Simulation summary

Ge2Si in I4/mmm was studied in rev-vdW-DF2, where its V/N equals 19 Å³ per atom.